[HSE06] Ga at the As site near the cation-terminated In₀.₅Ga₀.₅As(001) interface with Al₂O₃ on top, 8.0 Å into the In₀.₅Ga₀.₅As from interface 1, the upper cation-terminated (001) face of In₀.₅Ga₀.₅As against Al₂O₃, site bonded to 2 Ga + 2 In (remark: one site in one model): net spin moment (charge state -2) = 0.00 μB, length of the Ga atom's shortest bond, to Ga (charge state -2) = 2.384 Å, intrinsic atomic orbital (IAO) charge of the Ga atom (charge state -2) = -0.46 e
[ωB97M(2) with measured sublimation enthalpies] reaction Ru(hfac)2(CO)2(g) + 11 Zn(C2H5)2(g) → Ru(s) + 11 Zn(g) + 25 C2H4(g) + 6 CO(g) + 12 HF(g), hfac: hexafluoroacetylacetonate (remark: the same calculation in ωB97M-V missed its lab check): reaction enthalpy at 298 K = 21.57 eV
[r2SCAN ΔSCF] monoclinic HfO₂, (Zr_Hf–Sc_Hf) defect complex, charge -1, atom: Sc with 7 O at 2.06 to 2.32 Å, part of the defect (remark: such values missed their lab check, which had only other elements): core-level Sc 2p binding-energy shift (relative to Sc on Hf's site at charge -1) = 0.02 eV, initial-state part of the Sc 2p shift (relative to Sc on Hf's site at charge -1) = 0.02 eV, final-state (screening) part of the Sc 2p shift (relative to Sc on Hf's site at charge -1) = 0.00 eV
[PBEsol ΔSCF on r2SCAN+rVV10 geometries] Si(100)-(2×1) with one NH₂ and one H coadsorbed on each dimer in a non-alternating arrangement along the row, O atom (in C5H2F6O2; bonded to C, and to Si of the surface; accepting an H bond from O) of reacted hexafluoroacetylacetone (enol) (inserted into a surface Si-Si bond), surface concentration Γ = 0.85 nm⁻² (remark: its lab check passed, but had no case like this; other products may be lower): core-level O 1s binding energy (from the vacuum level of the adsorbate-free surface, calibrated to one measured line) = 536.44 eV
[r2SCAN ΔSCF on r2SCAN+rVV10 geometries] a-InGaZnO₄ (6.9 OH/nm²), C atom (in C5H8InO3; bonded to 3 H and C; one of 2 alike) of the adsorbed product of the step O-In(acac)2* + H2O → O-In(OH)(acac)* + Hacac (earlier: In(acac)3 binds at O-H and loses acac as Hacac), surface concentration Γ = 0.86 nm⁻² (remark: not checked against measurements; one small patch, and a learned potential made the glass; the surface is metastable, as it has a lower form; the product may have lower forms): core-level C 1s binding-energy shift (relative to C bonded to 3 H and C in gaseous In(acac)3) = -1.16 eV, initial-state part of the C 1s shift (relative to C bonded to 3 H and C in gaseous In(acac)3) = -0.24 eV, final-state (screening) part of the C 1s shift (relative to C bonded to 3 H and C in gaseous In(acac)3) = -0.92 eV
[transition-state theory on ωB97M-V//r2SCAN+rVV10] α-cristobalite SiO2(101) with 4.9 single silanols per nm², reaction O-ZnMe* + H → O-Zn* + CH4 (ligand's removal by a hydrogen atom; following O-H* + ZnMe2 → O-ZnMe* + CH4; the grafted Zn is bonded to one O of the surface), 1.63 nm² cell (remark: not checked against measurements): log10 of the rate of crossing the barrier in s⁻¹ (from the gas at 1 Torr, per free site, 100 °C) = -5.0, log10 of the rate of crossing the barrier in s⁻¹ (from the gas at 1 Torr, per free site, 200 °C) = -2.8, log10 of the rate of crossing the barrier in s⁻¹ (from the gas at 1 Torr, per free site, 300 °C) = -1.5, log10 of the rate of crossing the barrier in s⁻¹ (from the gas at 1 Torr, per free site, 400 °C) = -0.5
[r2SCAN+rVV10] tetragonal (P42/nmc) HfO2 with Al on 6.25% of the cation sites, Gd on 6.25% of the cation sites and compensating vacancies on 3.12% of the O sites, stress-free, one quasi-random Hf28Al2Gd2O62 cell (remark: the tetragonal cell is distorted, and is tetragonal only on average): density = 9.942 g/cm³, effective polar phonon frequency = 265 cm-1
[PBEsol] anatase TiO2 with 1 Lu for Ti and 1 interstitial H in 16 formula units, lowest arrangement found, stress-free, space group Pm, the ideal anatase cell's axes a ≤ b, single domain at 0 K and fixed strain (remark: the same calculation in r2SCAN+rVV10 missed its lab check): mean static permittivity = 50.5, static permittivity along a = 63.5, static permittivity along b = 60.1, static permittivity along c = 27.9
[r2SCAN on HSE06 geometries] wurtzite AlN in P6₃mc, hexagonal, W_Al, charge +2, spin 1/2, about Cs symmetry, nucleus: Al with 4 N at 1.86 to 1.94 Å, 3.08 Å from the atom with the most spin: quadrupole coupling eQVzz/h of ²⁷Al = 8.29 MHz, net spin on the atom (in its Voronoi cell) = 0.012 electrons
[ωB97M-V/C-PCM//B3LYP-D4] aqueous cleavage of the Si-O bond of SiF-O at a bridgehead of the cage Si(OSiH2O)3SiH (a cluster model of SiO2) by HF with H3O⁺, 3 extra explicit H2O, [preassociated etchant] = 1 M, associative mechanism (remark: this method missed its lab check): Gibbs energy of the reactant complex relative to the separated reactants (25 °C) = 41.6 kJ/mol, Gibbs energy of the first transition state relative to the separated reactants (Si-F forms and H transfer, 25 °C) = 88.5 kJ/mol, Gibbs energy of the first intermediate relative to the separated reactants (adduct, 25 °C) = 77.1 kJ/mol, Gibbs energy of the second intermediate relative to the separated reactants (adduct, 25 °C) = 53.4 kJ/mol, Gibbs energy of the product complex relative to the separated reactants (25 °C) = 15.2 kJ/mol
[r2SCAN-D4/SMD//B3LYP-D4] aqueous cleavage of the Si-C bond of SiF3-CH2SiH3 (a cluster model of SiC or SiCO) by water (helped by NH3), associative attack at 1 molar etchant, with 3 more water molecules included explicitly (remark: this method missed its lab check): Gibbs energy of the reactant complex relative to the separated reactants (25 °C) = 29.5 kJ/mol, Gibbs energy of the first transition state relative to the separated reactants (Si-O forms and H transfer, 25 °C) = 30.5 kJ/mol, Gibbs energy of the intermediate relative to the separated reactants (adduct, 25 °C) = -21.5 kJ/mol, Gibbs energy of the second transition state relative to the separated reactants (Si-O forms, Si-C breaks and H transfer, 25 °C) = 100.4 kJ/mol, Gibbs energy of the product complex relative to the separated reactants (25 °C) = -119.0 kJ/mol
[RPBE ΔSCF on r2SCAN+rVV10 geometries] clean (111) surface of iridium, C atom (bonded to 3 C) of intact adsorbed (1,5-cyclooctadiene)(ethylcyclopentadienyl)iridium, surface concentration Γ = 0.63 nm⁻² (remark: its lab check passed, but had no case like this; partly dissociated, with a bond stretched by over 18%; a charge-transfer final state, so the main line may lie higher): core-level C 1s binding energy (from the Fermi level, calibrated to one measured line) = 283.30 eV
[harmonic transition-state theory on RPBE//rev-vdW-DF2] reaction Al(Me-amd)I2* → Al(Me-amd)I* + I* on Al/Cu-terminated θ-CuAl2(101), Me-amd: N,N'-dimethylacetamidinate (remark: the saddle has no imaginary mode on a rigid slab): log10 of the forward rate constant in s⁻¹ (200 °C) = 12.1, log10 of the forward rate constant in s⁻¹ (300 °C) = 12.2, log10 of the forward rate constant in s⁻¹ (400 °C) = 12.3, log10 of the backward rate constant in s⁻¹ (300 °C, per site at unit coverages) = 9.2, log10 of the reaction probability per collision from the gas (300 °C) = -7.3
[PBEsol on HSE06 geometries] monoclinic O₂Zr in P2₁/c, monoclinic, Mo_Zr, charge -1, spin 3/2, about C1 symmetry, nucleus: Zr with 7 O at 2.06 to 2.27 Å, 3.18 Å from the atom with the most spin (remark: hardly checked against measurements for such a metal; the isotropic part lacks core polarization): axial ⁹¹Zr hyperfine coupling b (A∥ = a + 2b) = -0.27 MHz
[rev-vdW-DF2] Te_Se + V_Se (same atomic plane) in a free-standing 2H-WSe₂ ML (remark: not checked against measurements): formation energy when neutral (from solid Te and solid Se) = 3.47 eV
[r2SCAN-D4/SMD//B3LYP-D4] aqueous-phase oxidation of SiH-Si at its Si-Si bond (corner site, H-passivated Si10 cluster, (111) model) by H₂O₂ with NH₃, 3 extra explicit water molecules, etchant 1 M with components pre-complexed, non-lowest alternative, multi-step oxidation (remark: this method missed its lab check): Gibbs energy barrier at 25 °C (largest rise from the reactants or any minimum reached first) = 56.3 kJ/mol